DFT results

According to DFT (PBEsol), a sheet of FeZn₂O₆ (remark: doubtful) has a density of states within about 0.2 eV of the Fermi level of 0.556 states/eV per atom, a largest spin moment on one atom of 2.325 μB and a spin polarisation near the Fermi level of 13.98 %.